{"formula": "VW4Ge3", "sg": "I4/mcm", "xc": "r²SCAN", "volume [Å³ per atom]": 14.8}
{"formula": "Pb3Si13", "sg": "R3m", "case": "+1.5% uniaxial strain along [0001]", "xc": "PBEsol", "volume [Å³ per atom]": 23.2}
{"formula": "LaIr2Ga2", "sg": "I4/mmm", "xc": "r²SCAN", "volume [Å³ per atom]": 18.8}
{"formula": "Y3Ir2AgIn3", "sg": "P-62m", "case": "at p = 8 GPa", "xc": "PET-OMat-S (machine-learned potential)", "volume [Å³ per atom]": 20.5}